Simulation summary

Formula  Symmetry  System  Theory  Remark  Result
decomposition of surface-bound CH3C(O)2CHC(CH2)O to surface-bound CH3C(O)2CHC(CH)O and hydrogen adatom on Ru(10-11)  -  -  rev-vdW-DF2  not checked against measurements  energy of reaction with all species adsorbed separately 0.06 eV
low-density amorphous InGaZnO4 (5.53 g/cm³)  -  Ga atom (bonded to 5 O; 3.61 Å from the defect) at interstitial H (charge -1; as a hydroxyl; nearest metals Zn at 2.4 Å, Zn at 2.5 Å, Zn at 2.6 Å, In at 3.3 Å and Ga at 3.4 Å)  r²SCAN  not checked against measurements; a learned potential made the glass; it may ionize in a larger cell; metals trap two of the electrons, and in HSE06 such forms are almost never as stable as charge +1; includes a lasting rearrangement of the glass; without the cell's charged background, about 0.2 eV higher per unit of positive charge; with the core hole its sign may differ  initial-state Ga 1s binding energy relative to the average for gallium in the defect-free film -0.22 eV; ΔEB(Ga 1s, initial state) with respect to the same site in the defect-free cell -0.67 eV
bare (111) face of copper  -  reaction imidazole → N2C3H3* + H* (by N-H scission), 0.88 nm² cell  optB88-vdW//r²SCAN+rVV10  r2SCAN+rVV10 missed its lab check on barriers  activation energy Ea referenced to the adsorbed state 1.49 eV; ΔETS (vs. separated reactants) 0.61 eV
pre-reaction complex of the gas-phase protolysis CuI + HCOOH → Cu(HCOO) + HI  -  singlet  ωB97X-D3(BJ)  -  Cu-I bond length (bond that breaks during the reaction) 2.38 angstrom; Cu-I MBO (bond broken on reaction) 0.94; H-O bond length (bond that breaks during the reaction) 0.99 angstrom; H-O MBO (bond broken on reaction) 0.88; separation of the copper and oxygen atoms between which the reaction forms a bond 1.98 angstrom; copper-oxygen bond order from Mayer analysis for the bond that the reaction forms 0.39
rutile GeO2  -  phosphorus interstitial (P_i), in the lowest form on its migration path  GGA-PBEsol  not checked against measurements  Ω_rel for q = +3 with EF at the valence-band maximum 21.8 Å³; relaxation volume (charge state +3, electron reservoir at the CBM) 46.5 Å³
dipolar dissociation (DD) channel e⁻ + GeH2Br2 → Br⁻ + [GeH2Br]⁺ + e⁻ (gas phase)  -  -  PBE0-D3(BJ)//ωB97X-D3(BJ)  not checked against measurements  thermodynamic threshold energy at 0 K 8.05 eV
amorphous phase of In-Ga-Zn-O with 2:1:3 cation stoichiometry  -  In atom (bonded to 5 O; 3.14 Å from the defect) at an O vacancy (charge +2; the missing O was bonded to 2 In and 2 Zn; nearest metals Zn at 2.5 Å, Zn at 2.5 Å, In at 2.5 Å, In at 3.0 Å and Zn at 3.1 Å)  r²SCAN  not checked against measurements; a learned potential made the glass; without the cell's charged background, about 0.2 eV higher per unit of positive charge; with the core hole its sign may differ  initial-state In 1s binding energy relative to the average for indium in the defect-free film 0.36 eV; ΔEB(In 1s, initial state) with respect to the same site in the defect-free cell 0.04 eV
second transition state of the Si-N bond-breaking wet-etch reaction of Si(NH2)2(OH)-NHSiH3 (SiN_x cluster model) with aqueous HF2⁻  -  3 further explicit waters, etchant at 1 mol/L, associative path; at this point: H transfer  ωB97M-V/SMD//B3LYP-D4  -  Si–N(leaving group) Wiberg bond index 0.50; q_IAO(central Si) 1.82 e; IAO atomic charge on the departing N atom -1.04 e
a-Si3N4 with 4.3 NH2/nm² and 4.3 NH/nm²  -  tricarbonyl(cycloheptatriene)molybdenum adsorbed on a full inhibitor layer of acetic acid (bound by AcOH + NH2* → C2H3O2* + NH3; 4.3 per nm²), 1.16 nm² cell  transition-state theory on optB88-vdW//r²SCAN+rVV10  not checked against measurements; one patch of a glass that a learned potential made; the slab has a lower form; with estimated vibrations  Arrhenius parameter Ea of molecular desorption at 250 °C 0.96 eV; common logarithm of k_des in s⁻¹ for the molecularly adsorbed species leaving intact at 150 °C 6.5; common logarithm of k_des in s⁻¹ for the molecularly adsorbed species leaving intact at 250 °C 8.7; common logarithm of k_des in s⁻¹ for the molecularly adsorbed species leaving intact at 350 °C 10.2
electron-induced heterolytic cleavage of gas-phase NiI into the Ni cation and the I anion  -  -  ωB97M-V//ωB97X-D3(BJ)  not checked against measurements  thermodynamic threshold energy at 0 K 7.53 eV
gaseous WClBr4  -  name: tetrabromochlorotungsten  ωB97X-D3(BJ)  -  W partial atomic charge (Hirshfeld) 0.41 e; Cl partial atomic charge (Hirshfeld) -0.02 e; algebraically smallest Hirshfeld charge of an individual bromine atom -0.14 e; highest net charge on an individual bromine atom from Hirshfeld population analysis -0.06 e; Hirshfeld atomic spin population of tungsten 0.77; Hirshfeld atomic spin population of chlorine -0.01
amorphous SiO2 with 4.1 OH per 100 Å² of surface  -  reaction O-H* + Ru(acac)2(CO)2 → O-Ru(acac)(CO)2* + Hacac (Ru(acac)2(CO)2 = bis(acetylacetonato)dicarbonylruthenium) at a full inhibitor layer of (dimethylamino)trimethylsilane (bound by SiMe3(NMe2) + H* → SiC3H9* + C2H7N; 2.8 per nm²), 1.45 nm² cell  optB88-vdW//r²SCAN+rVV10  not checked against measurements; from a constrained structure, not a true saddle; one patch of a glass that a learned potential made; the slab has a lower form  ΔETS (vs. separated reactants) 2.94 eV; activation energy Ea referenced to the adsorbed state 4.10 eV; transition-state destabilization by the inhibitor (positive if raised), inhibited minus uninhibited surface at their respective best sites 3.46 eV
wurtzite GaN(0001) sandwiched between short-circuited Mo-terminated MoN(0001) electrodes  -  8 cation planes thick, NiAs-type MoN strained to fit the film, single domain, planes counted from the interface that the polarization points away from  r²SCAN+rVV10  not checked against measurements; an interface reacted  DOS at the Fermi level in cation layer 1 0.054 per eV per cation; DOS at the Fermi level in cation layer 2 0.0048 per eV per cation; DOS at the Fermi level in cation layer 3 0.00079 per eV per cation; DOS at the Fermi level in cation layer 4 0.00015 per eV per cation; DOS at the Fermi level in cation layer 5 0.00028 per eV per cation; DOS at the Fermi level in cation layer 6 0.0017 per eV per cation
the transition state of the gas-phase reaction Si(CH3)3(OCH3) + Si(OH)(NH2)3 → Si(CH3)3(OSi(NH2)3) + CH3OH  -  singlet path; second reactant: a molecular model of a silanol on nitride; surface modeled: silicon nitride  ωB97X-D3(BJ)  -  forming H–O bond length 1.07 angstrom; Mayer bond order between the bond-forming H and O atoms 0.67
the gas-phase dissociative ionization e⁻ + ZnEt(OMe) → Zn(OMe) + C2H5⁺ + 2 e⁻  -  -  ωB97M-V//ωB97X-D3(BJ)  not checked against measurements  thermodynamic threshold energy at 0 K 10.96 eV
gas-phase reaction TiH(OEt)3 → Ti(OEt)2 + EtOH  -  -  transition-state theory on ωB97M(2)//PBE0-D3(BJ)  not checked against measurements; the saddle lies below the separated products; the program warned about an electronic state; the products need a change of spin  log10[k∞(200 °C)/s⁻¹] -13.0; log10[k∞(300 °C)/s⁻¹] -8.4; log10[k∞(400 °C)/s⁻¹] -5.1
La3Nb2N6  I4/mmm  r2SCAN structure  LAK + Boltzmann transport with a constant mean free path  the same calculation in r2SCAN missed its lab check; so anisotropic that a polycrystal's value can lie far from the mean; numerically unsure, as it hardly conducts in one direction  normal Hall coefficient at 295 K (low field along a, negative for n-type conduction) -18.8 ×10⁻¹⁰ m³/C; RH (ordinary, B → 0, B ∥ c, T = 295 K, negative if electron-like) -10.5 ×10⁻¹⁰ m³/C; 295 K ordinary Hall coeff. (low field, avg. over directions, − for electrons, + for holes) -16.0 ×10⁻¹⁰ m³/C
ligand-exchange pathway from HfF4 + Al(C2H5)3 to Hf(C2H5)F3 + Al(C2H5)2F in the gas phase  -  -  PBE0-D3(BJ) on a saddle from the learned potential OrbMol-v2  not checked against measurements; DFT didn't confirm this saddle  zero-point-exclusive TS energy relative to the reactants at infinite separation (S = 0 path, elementary step 1 of 2) -91.1 kJ mol⁻¹
amorphous Al2O3 with 7.2 OH per 100 Å² of surface  -  reaction O-H* + WOCl4 → O-WOCl3* + HCl, 1.11 nm² cell, gas at 10 Pa  transition-state theory on rev-vdW-DF2//r²SCAN+rVV10  this method missed its lab check on sticking probabilities; a higher saddle may lie on the way; one patch of a glass that a learned potential made; other bonds change too; the slab has a lower form  log10(k_rev/s⁻¹) at 250 °C 8.4; log10 of the probability of reaction per gas-surface collision at 250 °C 0.0
sliding parallel H-MoTe2 bilayer (initial stacking AbA BcB, final stacking AbA CaC)  -  under a vertical pressure of 1 GPa, sites lettered from the bottom, anions in capitals  r²SCAN+rVV10  not checked against measurements  shear domain wall energy γDW from the Frenkel-Kontorova model 1.008 eV/nm; tensile domain wall energy (Frenkel-Kontorova model) 1.623 eV/nm; FK-model width of a tensile domain boundary 4.85 nm
B2 PdAl  -  -  LAK  not checked against measurements  ρλ at constant λ 8.11 ×10⁻¹⁶ Ω m²
decomposition of surface-bound CH2CO to surface-bound CH2C and oxygen adatom on Pt(111)  -  -  harmonic transition-state theory on r²SCAN+rVV10//rev-vdW-DF2  the same calculation in rev-vdW-DF2 missed its lab check on barriers  log10(kf/s⁻¹) at 200 °C -10.1; log10(kf/s⁻¹) at 300 °C -6.2; log10(kf/s⁻¹) at 400 °C -3.5; log10 of the backward rate constant in site⁻¹ s⁻¹ at 300 °C and unit coverages -2.2; reactive sticking coefficient at 300 °C (log10) -5.6
amorphous TiO2 with 4.1 OH per 100 Å² of surface  -  bis(ethylcyclopentadienyl)ruthenium adsorbed on a full inhibitor layer of (dimethylamino)trimethylsilane (bound by SiMe3(NMe2) + H* → SiC3H9* + C2H7N; 3.4 per nm²), less one molecule per cell,, 1.46 nm² cell, gas at 10 Pa  transition-state theory on optB88-vdW//r²SCAN+rVV10  not checked against measurements; one patch of a glass that a learned potential made; with estimated vibrations  log10(θ) at adsorption-desorption equilibrium for the intact molecule, 250 °C, reactions ignored -3.5
HfCl4 on AlN(0001) with 75% of top Al sites capped by OH and 25% by H2O  -  coverage 1.00 per nm², intact  rev-vdW-DF2//r²SCAN+rVV10  not checked against measurements; the slab has an unscreened polarization field; the surface is metastable, as it has a lower form; at best metastable, as a reacted form is lower in r2SCAN+rVV10; a bond of the surface opens  binding energy to the surface (negative if bound) -1.85 eV
SiMe4 adsorbed on Si(100)-(2×1), with one H on each dimer atom  -  coverage 0.85 per nm², intact  r²SCAN+rVV10  not checked against measurements  binding energy to the surface (negative if bound) -0.28 eV
W(110) with a terrace Cl coverage of 0.9 nm⁻²  -  etch step *WO2 + *Cl → WO2Cl(g) (the W is an adatom, and takes Cl from the terrace), 1.13 nm² cell  rev-vdW-DF2//r²SCAN+rVV10  not checked against measurements  reaction energy to the adsorbed products, before desorption 0.69 eV; reaction energy, final state the adsorbed product in its most stable form found 0.63 eV
polar orthorhombic (Pca21) HfO2 with N on 3.12% of the anion sites and compensating vacancies on 1.56% of the O sites  -  stress-free, Hf32O61N2 cell, single domain, axis 1 the long one and 3 along the polarization as counted from fluorite  DFT-LDA  not checked against measurements  elastic constant C44 91 GPa; elastic constant C55 96 GPa; elastic constant C66 133 GPa
amorphous indium gallium oxide with an atomic In:Ga ratio of 2:1  -  O atom (neighbours Ga at 1.86 Å (which has 5 O), Ga at 1.89 Å (6 O), In at 2.12 Å (5 O); 3.18 Å from the defect) at an O vacancy (charge +1; the missing O was bonded to 1 In and 2 Ga; nearest metals Ga at 2.0 Å, In at 2.1 Å, Ga at 2.6 Å, Ga at 2.9 Å and In at 3.6 Å)  LAK on r²SCAN geometries  not checked against measurements; a learned potential made the glass; the structure isn't a minimum in HSE06; it may ionize in a larger cell; this form is never the stable one in HSE06  ¹⁷O isotropic hyperfine coupling constant -64.1 MHz; principal ¹⁷O HFCC (smallest in magnitude) -55.6 MHz; ¹⁷O hyperfine principal value (intermediate in magnitude) -55.9 MHz; largest-magnitude principal value of the ¹⁷O hyperfine tensor -80.7 MHz
amorphous indium zinc oxide with an atomic In:Zn ratio of 1:2  -  In atom (bonded to 6 O; 3.31 Å from the defect) at an O vacancy (charge +2; the missing O was bonded to 4 In; nearest metals In at 2.4 Å, In at 2.4 Å, In at 2.5 Å, In at 2.7 Å and Zn at 3.0 Å)  r²SCAN  not checked against measurements; a learned potential made the glass; the structure isn't a minimum in HSE06; without the cell's charged background, about 0.2 eV higher per unit of positive charge; with the core hole its sign may differ  initial-state In 1s binding energy relative to the average for indium in the defect-free film -0.05 eV; ΔEB(In 1s, initial state) with respect to the same site in the defect-free cell -0.08 eV
InP(100)-(2×2), ending in P dimers with one H each  -  etch step *PH + HI(g) → I (on 1 P) + *PH-H (HI splitting its H-I bond), 1.39 nm² cell  transition-state theory on r²SCAN+rVV10  not checked against measurements; a lower path may exist  log10 of the rate in s⁻¹ at which a free site reacts over the barrier with the gas at 1 Torr, 25 °C -8.7; log10 of the rate in s⁻¹ at which a free site reacts over the barrier with the gas at 1 Torr, 250 °C -3.8; log10 of the rate in s⁻¹ at which a free site reacts over the barrier with the gas at 1 Torr, 600 °C -1.2; log10 of the rate coefficient in s⁻¹ for crossing the activation barrier from the adsorbed state, 25 °C -4.2; log10 of the rate coefficient in s⁻¹ for crossing the activation barrier from the adsorbed state, 250 °C 3.1; log10 of the rate coefficient in s⁻¹ for crossing the activation barrier from the adsorbed state, 600 °C 7.0
elementary step RuH2(PF3)2* → RuH2(PF3)* + PF3* over the Al termination of RuAl(100) covered by an additional 7.4 Al atoms per nm²  -  1.07 nm² cell  optB88-vdW//rev-vdW-DF2  the same calculation in rev-vdW-DF2 missed its lab check on clean surfaces' barriers  barrier height from the adsorbed reactant to the transition state 1.09 eV; reverse Ea relative to isolated adsorbed products 0.89 eV; ΔETS relative to the clean surface (gas-phase reference for both) -0.08 eV
AlH2(CH3)* → AlH(CH3)* + H* on Al/Ir-terminated IrAl(110)  -  -  optB88-vdW//rev-vdW-DF2  this method puts whole depositions too far uphill; a bond is so stretched that an adsorbate may be little more than its pieces  energy of reaction with all species adsorbed separately -0.22 eV